DFT results

Q: What does harmonic transition-state theory on RPBE//rev-vdW-DF2 give for N2H4* + Br* → NH2NH* + HBr* on Mo(110) predosed to 5.3 Br per nm² (1.12 nm² of surface per periodic cell) (remark: the layer rearranges into a higher form than its reference, and a lower one may exist; a lower minimum lies just before the saddle)?
A: The log10 of the forward rate constant in site⁻¹ s⁻¹ at 200 °C and unit coverages is -3.9, the log10 of the forward rate constant in site⁻¹ s⁻¹ at 300 °C and unit coverages is -0.9 and the log10 of the forward rate constant in site⁻¹ s⁻¹ at 400 °C and unit coverages is 1.3.